crystal	system	theory	remark	core-level C 1s binding-energy shift (relative to C bonded to 2 H and 2 C in gaseous Ru(chd)(CO)3) [eV]	initial-state part of the C 1s shift (relative to C bonded to 2 H and 2 C in gaseous Ru(chd)(CO)3) [eV]	final-state (screening) part of the C 1s shift (relative to C bonded to 2 H and 2 C in gaseous Ru(chd)(CO)3) [eV]
amorphous SiO2 with 4.1 OH per nm²	C atom (in a molecule with no bond to the surface; bonded to 2 H and 2 C; one of 2 alike) of intact adsorbed tricarbonyl(1,3-cyclohexadiene)ruthenium, coverage 0.69 per nm²	r2SCAN ΔSCF on r2SCAN+rVV10 geometries	not checked against measurements; one small patch, and a learned potential made the glass; the surface is metastable, as it has a lower form	-0.47	0.19	-0.66